r²SCAN+rVV10 predicts that a rutile cell of 8 TiO2 formula units in which silicon replaces 1 of the titanium atoms (epitaxial (001) film, -2% misfit strain, C2/m phase, ideal rutile frame with a ≤ b) (remark: not checked against measurements) has a lattice constant a of 4.448 Å, a lattice constant b of 4.448 Å, a lattice constant c of 2.961 Å, a volume per formula unit of 29.29 Å³ and a largest deviation of a cell angle from 90° of 0.2 degrees.
r²SCAN+rVV10 gives TiO2 in the rutile structure with Ta on 1 of the Ti sites and N on 1 of the O sites in 16 formula units (lowest-energy arrangement identified, zero stress, space group Cm (No. 8), axes of the ideal rutile cell with a ≤ b) (remark: not checked against measurements) a lattice constant a of 4.599 Å, a lattice constant b of 4.599 Å, a lattice constant c of 2.964 Å, a volume per formula unit of 31.34 Å³ and a largest deviation of a cell angle from 90° of 0.1 degrees.